formula; symmetry; case; method; remark; formation energy [eV/atom]
ordered Hf0.75Ti0.25S2; R-3m; -; r2SCAN meta-GGA; -; -1.74
ordered TiNiGe0.5Si0.5; Pmc2_1; -; r2SCAN-L; doubtful: it includes the strain energy of another functional's geometry; -0.72
Ti5TaIn4; P4/mmm; -; HSE06 hybrid DFT; doubtful: it includes the strain energy of another functional's geometry; -0.17
ordered KInI2.5Br0.5; P1; -; PET-OMAD-S+D3(BJ) (machine-learned potential); -; -1.18
In3LaSc2; P4/mmm; -; MACE-MPA-0 (machine-learned potential); -; -0.46
Ag3Pd4; Immm; -; SevenNet-l3i5 (machine-learned potential); -; -0.05
Ag2CdGeSe3Te; Amm2; -; r2SCAN meta-GGA; -; -0.28
CoITe; P2_1/m; two-dimensional (2D) nanosheet, 1 layer; DFT-LDA; doubtful: it includes the strain energy of another functional's geometry; -0.29
Se2TeZn3; Cc; -; PET-OMAD-S (machine-learned potential); -; -0.57
Ge6Ir4Y; I-42m; -; rev-vdW-DF2; doubtful: it includes the strain energy of another functional's geometry; -0.38
B5NbZr5; C2/m; -; MACE-MPA-0 (machine-learned potential); -; -0.43
TiMo3; P21/m; -; HSE06 hybrid DFT; doubtful: it includes the strain energy of another functional's geometry; -0.12